Simulation summary

crystal & case & theory & remark & Bader charge q of the scandium atom [e] & net Bader charge of all ligands [e] & Δz of the Sc atom (positive outward) [Å] & shortest Sc-surface bond distance, d_min [Å] & Nb(Sc–surface), remaining \\
\hline
5-coordinated surface site of ScF3 (100) & top Sc atom (originally bonded to 5 F) carrying 1 NMe2 (the surface has 1 F fewer), 1.62 nm² surface cell & r2SCAN+rVV10 & a state may be metastable & 2.24 & -0.58 & 0.01 & 2.01 & 5 \\